Simulation summary

monoclinic indium gallium zinc oxide InGaZnO4 in No. 10, Os on the Ga site, Ga and Zn ordered in rows, charge +2, spin 1/2, about Cs symmetry, nucleus: In with 6 O at 2.13 to 2.26 Å, 3.68 Å from the atom with the most spin, mean of 2 alike by r2SCAN on HSE06 geometries → spin density integrated over the atom's Voronoi cell 0.003 electrons